Simulation summary

rhombohedral Bi5CoFe4O15 (R3c) by DFT-HSE06 → computed electronic band gap 3.21 eV